First-principles data

Crystal & Case & Theory & Remark & Soft-mode frequency ω_s in the a direction [cm-1] & ω_soft (E ∥ b) [cm-1] & c-axis soft-mode frequency [cm-1] & Ratio of the soft-mode dielectric strength to the ionic permittivity along a & Relative contribution of the soft mode to the lattice dielectric constant along b & Soft-mode fraction of the ionic dielectric tensor component ε_ion,cc \\
\hline
SrTiO3 (perovskite, 4 f.u. cell, 1 Hf in place of Ti) & P1 phase, (110) film, biaxial strain of 0%, a ≤ b in pseudocubic notation & r²SCAN+rVV10 & this method missed its lab check; for one orientation of the dopants; the cell is polar, so this may be a frozen ferroelectric's response; r2SCAN+rVV10 missed a lab check of how strain shifts anatase's soft mode; omits the quantum motion that keeps real SrTiO3 non-polar & 95 & 31 & 141 & 0.18 & 0.10 & 0.12 \\
rutile TiO2 with 2 Al for Ti and 1 O vacancy in 16 formula units & lowest arrangement found, (110) film at 0% biaxial strain, space group Cm, the ideal rutile cell's axes a ≤ b & DFT (PBEsol) & the same calculation in r2SCAN+rVV10 missed its lab check; functionals disagree on whether it's polar; for one orientation of the dopants; the cell is polar, so this may be a frozen ferroelectric's response; r2SCAN+rVV10 missed a lab check of how strain shifts anatase's soft mode; undoped rutile TiO2 comes out much too soft & 65 & 65 & 65 & 0.24 & 0.24 & 0.43 \\
rutile TiO2 with 2 Al for Ti and 1 O vacancy in 8 formula units & lowest arrangement found, (101) film strained 50% of the way to the lattice of RuO2, space group P1, the ideal rutile cell's axes & DFT-LDA & the same calculation in r2SCAN+rVV10 missed its lab check; r2SCAN+rVV10 missed a lab check of how strain shifts anatase's soft mode; undoped rutile TiO2 comes out much too soft & 271 & 271 & 123 & 0.10 & 0.11 & 0.11 \\
(La, Al) co-substituted perovskite SrTiO3 (1 La on Sr sites and 1 Al on Ti sites per 8 formula units) & single stress-free SQS cell, P1, axes a_pc ≤ b_pc ≤ c_pc & DFT-LDA & the same calculation in r2SCAN+rVV10 missed its lab check; the cell is polar, so this may be a frozen ferroelectric's response; omits the quantum motion that keeps real SrTiO3 non-polar & 74 & 74 & 74 & 0.16 & 0.33 & 0.61 \\
RP Sr2TiO4 & (001) film, -2% epitaxial strain, I4/mmm phase, ideal RP cell axes, a ≤ b & DFT (PBEsol) & the same calculation in r2SCAN+rVV10 missed its lab check; r2SCAN+rVV10 missed a lab check of how strain shifts anatase's soft mode & 165 & 165 & 210 & 0.46 & 0.46 & 0.36 \\
CaTiO3 perovskite & (111)-oriented film under -2% biaxial strain, space group P21/c, pseudocubic setting with a ≤ b ≤ c & DFT (PBEsol) & the same calculation in r2SCAN+rVV10 missed its lab check; r2SCAN+rVV10 missed a lab check of how strain shifts anatase's soft mode & 91 & 89 & 89 & 0.26 & 0.44 & 0.44 \\
rutile-based superlattice of TiO2 and ZrO2 layered parallel to the (001) plane & 1 and 3 cation planes in turn, stress-free, space group Cmmm, the ideal rutile cell's axes a ≤ b & r²SCAN+rVV10 & this method missed its lab check; undoped rutile TiO2 comes out much too soft & 162 & 162 & 99 & 0.40 & 0.40 & 0.42 \\
anatase TiO2 with 1 Al for Ti and 1 F for O in 8 formula units & lowest arrangement found, stress-free, space group Cm, the ideal anatase cell's axes a ≤ b & DFT-LDA & the same calculation in r2SCAN+rVV10 missed its lab check & 159 & 230 & 363 & 0.15 & 0.19 & 0.15 \\
(Y, Al) co-substituted perovskite SrTiO3 (4 Y on Sr sites and 4 Al on Ti sites per 8 formula units) & single stress-free SQS cell, P1, axes a_pc ≤ b_pc ≤ c_pc & DFT-LDA & the same calculation in r2SCAN+rVV10 missed its lab check; the cell is polar, so this may be a frozen ferroelectric's response; omits the quantum motion that keeps real SrTiO3 non-polar & 147 & 212 & 75 & 0.24 & 0.11 & 0.20 \\
anatase TiO2 & (001) film at +2% biaxial strain, space group I41/amd, the ideal anatase cell's axes a ≤ b & DFT (PBEsol) & the same calculation in r2SCAN+rVV10 missed its lab check; r2SCAN+rVV10 missed a lab check of how strain shifts anatase's soft mode & 161 & 161 & 344 & 0.96 & 0.96 & 1 \\
MgO:Ba (rock salt, 4 Ba_Mg in 16 f.u.) & single stress-free SQS cell, P1, axes a_pc ≤ b_pc ≤ c_pc & DFT-LDA & the same calculation in r2SCAN+rVV10 missed its lab check; the rock-salt cell is probably only metastable; the rock-salt cell is partly reconstructed & 66 & 131 & 46 & 0.24 & 0.11 & 0.20 \\
rutile-phase TiO2 with 1 substitutional Si on the Ti sublattice per 8-formula-unit supercell & C2 phase under (110) epitaxial strain of +2%, referred to ideal rutile axes a ≤ b & r²SCAN+rVV10 & this method missed its lab check; functionals disagree on how polar it is; for one orientation of the dopants; the cell is polar, so this may be a frozen ferroelectric's response; r2SCAN+rVV10 missed a lab check of how strain shifts anatase's soft mode; undoped rutile TiO2 comes out much too soft & 130 & 130 & 27 & 0.27 & 0.27 & 0.29 \\
rutile-phase TiO2 containing 2 Ga in place of Ti and 1 vacant O site per 8 formula units & lowest-energy config. found, stress = 0, SG P1, ideal rutile axes, a ≤ b & DFT (PBEsol) & the same calculation in r2SCAN+rVV10 missed its lab check; functionals disagree on whether it's polar; the cell is polar, so this may be a frozen ferroelectric's response; undoped rutile TiO2 comes out much too soft & 62 & 62 & 135 & 0.17 & 0.35 & 0.21 \\
rutile-based superlattice of TiO2 and SiO2 layered parallel to the (101) plane & 2 cation planes alternating with 2, zero external stress, symmetry P21/c, a, b, c directions of undistorted rutile & DFT-LDA & the same calculation in r2SCAN+rVV10 missed its lab check; undoped rutile TiO2 comes out much too soft & 153 & 181 & 296 & 0.17 & 0.22 & 0.15 \\
perovskite-type SrTiO3 incorporating 1 Sc on the Ti sublattice and 1 H in the interstices per 8 formula units & minimum-energy configuration among those sampled, fully optimized, P1 symmetry, a ≤ b ≤ c in pseudocubic notation & r²SCAN+rVV10 & this method missed its lab check; the cell is polar, so this may be a frozen ferroelectric's response; omits the quantum motion that keeps real SrTiO3 non-polar & 113 & 36 & 149 & 0.16 & 0.40 & 0.11 \\
rutile TiO2 with 2 Si for Ti in 8 formula units & one quasi-random cell, stress-free, space group Cm, the ideal rutile cell's axes a ≤ b & r²SCAN+rVV10 & this method missed its lab check; the cell is polar, so this may be a frozen ferroelectric's response; undoped rutile TiO2 comes out much too soft & 50 & 50 & 202 & 0.26 & 0.26 & 0.11 \\
rutile-based superlattice of TiO2 and ZrO2 layered parallel to the (001) plane & Amm2 phase at zero stress, repeating sequence of 3 and 3 cation layers, undistorted rutile axes chosen with a ≤ b & r²SCAN+rVV10 & this method missed its lab check; the cell is polar, so this may be a frozen ferroelectric's response; undoped rutile TiO2 comes out much too soft & 42 & 42 & 107 & 0.82 & 0.82 & 0.31 \\
rutile-based superlattice of TiO2 and SnO2 layered parallel to the (001) plane & period: 2 + 1 cation planes, stress: 0, space group: P21/c, axes: ideal rutile, a ≤ b & r²SCAN+rVV10 & this method missed its lab check; the rutile cell can't hold a distortion that may lower it; undoped rutile TiO2 comes out much too soft & 198 & 192 & 232 & 0.87 & 0.89 & 0.19 \\
rutile-type TiO2 & (100) film strained 50% of the way to the lattice of SnO2, space group Pnn2, the ideal rutile cell's axes & DFT (PBEsol) & the same calculation in r2SCAN+rVV10 missed its lab check; the cell is polar, so this may be a frozen ferroelectric's response; r2SCAN+rVV10 missed a lab check of how strain shifts anatase's soft mode; undoped rutile TiO2 comes out much too soft & 178 & 163 & 236 & 0.90 & 0.93 & 0.95 \\
PbTiO3 perovskite & coherently strained (001) film, biaxial ε_∥ = -2%, P4mm symmetry, referred to pseudocubic axes with b ≥ a & DFT (PBEsol) & the same calculation in r2SCAN+rVV10 missed its lab check; the cell is polar, so this may be a frozen ferroelectric's response; r2SCAN+rVV10 missed a lab check of how strain shifts anatase's soft mode & 78 & 78 & 142 & 0.70 & 0.70 & 0.59 \\
rutile-type TiO2 & pseudomorphic (100) film on MoO2, C2 symmetry, referred to the ideal rutile axes & r²SCAN+rVV10 & this method missed its lab check; r2SCAN+rVV10 missed a lab check of how strain shifts anatase's soft mode; undoped rutile TiO2 comes out much too soft & 165 & 126 & 189 & 0.42 & 0.22 & 0.96 \\
BaTiO3 perovskite & epitaxial (001) film, in-plane biaxial strain of +3%, orthorhombic Amm2, pseudocubic a ≤ b & r²SCAN+rVV10 & this method missed its lab check; the cell is polar, so this may be a frozen ferroelectric's response; r2SCAN+rVV10 missed a lab check of how strain shifts anatase's soft mode & 156 & 156 & 185 & 0.25 & 0.25 & 0.93 \\
8-formula-unit perovskite SrTiO3 cell containing 2 Nb in place of Ti and 1 vacant Sr site & minimum-energy configuration among those sampled, fully optimized, P2 symmetry, a ≤ b ≤ c in pseudocubic notation & r²SCAN+rVV10 & this method missed its lab check; the cell is polar, so this may be a frozen ferroelectric's response; omits the quantum motion that keeps real SrTiO3 non-polar & 57 & 57 & 80 & 0.14 & 0.38 & 0.13 \\
(Y, Al) co-substituted perovskite CaTiO3 (2 Y on Ca sites and 2 Al on Ti sites per 8 formula units) & single stress-free SQS cell, P1, axes a_pc ≤ b_pc ≤ c_pc & r²SCAN+rVV10 & this method missed its lab check; the perovskite cell's tilts and polarity may come from its cation order; the cell is polar, so this may be a frozen ferroelectric's response & 119 & 127 & 127 & 0.23 & 0.20 & 0.12 \\